formula; symmetry; case; method; calculated band gap [eV]
TaMo2; Fmmm; (110) surface, 6.6 Å film; LDA; 0.00